Computed values

Zn on Si's site in alpha-quartz SiO2 (space group P3221) (net spin 1 μB at charge +1 and 0 μB at charge 0, in a metastable form at charge +1) was studied in HSE06 (remark: it has rearranged away from the named sites; the same atoms are lower as another defect; such values missed their lab check), where its structural relaxation energy of the q = +1 state from the atomic positions of the q = 0 state equals 0.99 eV and its structural relaxation energy of the q = 0 state from the atomic positions of the q = +1 state equals 1.69 eV.

An In atom (bonded to 5 O; 3.43 Å from the defect) at an O vacancy (charge 0; the missing O was bonded to 2 Ga and 1 Zn; nearest metals Ga at 1.3 Å, Zn at 1.9 Å, Ga at 2.5 Å, Ga at 3.1 Å and Zn at 3.4 Å) in amorphous InGaZnO₄ was studied in r2SCAN (remark: not checked against measurements; a learned potential made the glass; with the core hole its sign may differ), where its initial-state chemical shift of the In 1s binding energy from its mean in the defect-free film equals -0.40 eV and its initial-state In 1s core-level shift (CLS) from the same atom's binding energy in the pristine structure equals -0.17 eV.

Within rev-vdW-DF2, acac* + H₂O* → Hacac* + OH* on Mo(110) (Hacac: acetylacetone (enol), acac: acetylacetonate) (remark: this method missed its lab check) is found to have an activation barrier from reactants adsorbed at infinite separation of 0.17 eV.

Within ωB97X-D3(BJ), gaseous RuF(NH2)⁻ (quartet, anion of: amidofluororuthenium) is found to have a Ru–F interatomic distance of 1.975 Å, a Ru–N interatomic distance of 2.003 Å and an angle between the Ru–F and Ru–N bonds of 178 deg.

A divacancy (V2) in diamond cubic elemental silicon (space group Fd3̄m) (charge +1, spin 1/2, about C2h symmetry, nucleus: Si with 4 Si at 2.34 to 2.38 Å, 3.86 Å from the atom with the most spin, mean of 4 alike) was studied in HSE06 (remark: the ground state is unsure; not the lowest state that a search found), where its Voronoi atomic spin population ρ equals 0.014 electrons, its spin-up minus spin-down s occupation in the atom's PAW sphere equals 0.002 electrons and its local p-channel spin population (PAW-sphere projection) equals 0.005 electrons.

Within ωB97M-V//r²SCAN+rVV10, AlCl3 adsorbed on bare monoclinic HfO2(001) (coverage 0.95 per nm², intact) (remark: not checked against measurements; counts from the monomer, though the vapour can be largely dimers; the surface is metastable, as it has a lower form; at best metastable, as a reacted form is lower in r2SCAN+rVV10) is found to have an E_ads (negative for stable adsorption) of -3.74 eV.

the dissociation step *SiH₂CH₂CHCH₂ → *CH₂CHCH₂ + *SiH₂ on the (110) facet of CoSi₂ terminated by both Co and Si was studied in rev-vdW-DF2 (remark: the barrier may be too low, as DFT didn't follow the whole path; a much lower path may exist), where its d(C–Si) at the transition state for the bond being cleaved equals 2.60 Å, its imaginary frequency of the transition state (magnitude, rigid slab) equals 85 cm⁻¹, its net Bader charge on the adsorbate in the activated complex equals -0.26 e and its E_ZPE(TS) − E_ZPE(IS) equals -0.07 eV.

Ca-doped polar orthorhombic Hf₀.₅Zr₀.₅O₂ (Pca2₁) with Ca on 6.25% of cation sites and charge-compensating vacancies on 3.12% of O sites (zero stress, single Hf₁₅Zr₁₅Ca₂O₆₂ SQS cell, homogeneous polarization switching with polar and spacer layers interchanged) was studied in LDA (remark: the same calculation in r2SCAN+rVV10 missed its lab check; real films switch at far lower fields), where its intrinsic switching field from the maximum slope of the energy path, forward equals 9.5 MV/cm and its E_c,int from the path's maximum slope, backward direction equals 2.6 MV/cm.

Within RPBE//r²SCAN+rVV10, the removal of one surface atom as Ru(g) on H-adsorbed Ru(0001) (θ = 5.3 H/nm², initially adsorbate-free surface) (0.76 nm² surface cell) (remark: not checked against measurements; an upper bound) is found to have a minimum removal energy over the sites sampled, any ligands coming from the surface of 7.20 eV.

Within rev-vdW-DF2, Cl_Ta in the outermost atomic layer of Ta(110) (relaxed Cl position: off-site) is found to have a signed vertical distance of Cl above the clean slab's top atoms of 1.50 Å, a Cl displacement from the ideal lattice site of 2.07 Å, a shortest d(Cl–Ta) of 2.51 Å, a Bader charge on Cl of -0.71 e and a maximum atomic displacement d_max in the host of 0.20 Å.

Within r²SCAN-D4/SMD//B3LYP-D4 with 12 explicit outer waters, the one-electron reduction of [Fe(OH)₂(H₂O)₄]⁺ to [Fe(OH)₂(H₂O)₄] in aqueous solution (remark: the method's mean absolute error on like measurements is 0.30 V) is found to have an E° vs SHE of -0.28 V.

Within HSE06 on r²SCAN geometries, an H atom (neighbours Ga at 1.60 Å (which has 3 O), Zn at 2.14 Å (4 O), Zn at 2.25 Å (3 O); nearest O at 2.59 and 2.68 Å) at an O vacancy holding one H (charge 0; as H on metal; the missing O was bonded to 1 Ga and 3 Zn; nearest metals Ga at 1.7 Å, Zn at 2.2 Å, Zn at 2.3 Å, Zn at 2.7 Å and Zn at 3.3 Å) in a-Ga-Zn-O (cation ratio Ga:Zn = 1:5) (remark: a learned potential made the glass; it may ionize in a larger cell; this form is never the stable one in HSE06) is found to have a s-like net spin within the atom's PAW radius of 0.002 electrons.

Within r²SCAN+rVV10, a freestanding ZrO₂ membrane with (100) faces and 6 cation layers, derived from the polar oIII polymorph (Pca2_1) (polar axis: c, supercell: 2x1, adsorbates: none) (remark: not checked against measurements) is found to have a surface energy per unit area (mean of both faces) of 1.8 J/m², an energy with respect to the bulk monoclinic (P21/c) phase of 507.5 meV per cation, a parent bulk phase energy with the monoclinic (P21/c) bulk set to zero of 34.8 meV per cation and a magnitude of the vacuum-level offset between the two faces of 0.00 eV.

Within HSE06, interstitial B inside the layer in free-standing monolayer 2H-WS2 (remark: the same atoms are lower as another defect; not checked against measurements) is found to have a binding energy of the free neutral atom to the sheet (positive if bound) of 1.93 eV.

Within PBE0-D3(BJ), gaseous Sn(iPr)4 is found to have a d(Sn-C), centre to ligand of 2.178 Å, an IAO charge on the central Sn of 1.03 e and a Bader charge of the central Sn atom of 1.51 e.

hexagonal Rh₅Y (space group P6/mmm) (after r2SCAN structural relaxation) was studied in PBEsol, where its ρ₀λ product along a (constant mean free path approximation) equals 8.47 ×10⁻¹⁶ Ω m², its ρλ along the c axis at constant λ equals 5.54 ×10⁻¹⁶ Ω m² and its product of bulk resistivity and electron mean free path ρ_0λ (constant λ, conductivity averaged over directions) equals 7.20 ×10⁻¹⁶ Ω m².